Computed values

| Compound | Symmetry | Case | Method | Remark | Result |
|---|---|---|---|---|---|
| V10NbW intermetallic | No. 12 | C2/m atomic arrangement | HSE06 | - | density of states within about 0.4 eV of the Fermi energy 1.155 states/eV per atom |
| C12H32N2Se9 | No. 5 | - | r²SCAN+D3(BJ) | - | cell volume per atom 12.7 A^3/atom |
| Mo2VS4Te2 | No. 156 | with the lattice vectors of WMo2S4Te2 | rev-vdW-DF2 | - | net magnetization 0.07 μ_B/atom |
| Cd2BiSbO6 | R-3 | - | evGW@r²SCAN | - | threshold energy for strong absorption (10 per micrometer) 4.272 eV; reflectance at 589 nm 13.26 %; refractive index n (λ = 589 nm) 2.146; k at 589 nm 0.000; refractive index n (λ = 193 nm) 2.151; k at 193 nm 0.927 |
| neptunium phosphide (NpP2) | No. 129 | - | PBEsol | without LO-TO splitting | highest-frequency Γ mode without LO–TO splitting 318 cm^-1 |
| ordered In0.25Al0.625Ga0.125Te0.5S0.5 | No. 8 | (100) biaxial strain, ε = +1.2% | B3LYP | - | calculated lowest direct band-gap energy E_dir 1.184 eV |
| VCd3 intermetallic | No. 221 | - | MACE-MPA-0 (machine-learned potential) | - | formation energy from the elements 0.24 eV atom⁻¹ |
| NiSn2Bi | P21/m | - | PET-OMat-S (machine-learned potential) | doubtful | min. optical phonon freq. at Γ (imag. as negative) 32.43 cm^-1 |
| SiGe5N8 | Pm | +5.4% shear strain between [001] and [010] | evGW0@r²SCAN | - | calculated VBM–CBM gap 4.79 eV |
| ordered CdSi0.5Ge0.5O3 | No. 148 | R-3 ordered phase, 100% dissimilar pairs | LDA | doubtful: it includes the strain energy of another functional's geometry | relative energy E_rel (reference: R3 ordering) 0.986 meV per atom |
| Cs2NaScCl6 double perovskite | Fm-3m | on the lattice of Cs2NaTbCl6 | r²SCAN | doubtful | harmonic mean of the directional hole effective masses 2.038 m₀ |
| hafnium titanium boride (HfTi2B4) | No. 71 | - | MACE-MPA-0 (machine-learned potential) | - | formation energy from the elements -0.94 eV atom⁻¹ |